First-principles data

r²SCAN + harmonic transition-state theory gives an O vacancy near the (0001)-oriented 4H-SiC/Al2O3 interface (5.4 Å into the amorphous Al2O3 from interface 1, the Si face, (0001), of 4H-SiC against Al2O3, total charge +1, reaction: H in the O vacancy → the vacancy + H on a nearby anion) (remark: one path at one site in one model; only H's modes are counted; no tunnelling; not checked against measurements) a kinetic isotope effect on the forward rate, hydrogen over deuterium (at 125 °C) of 1.7 and a kinetic isotope effect on the forward rate, hydrogen over deuterium (at 400 °C) of 1.5.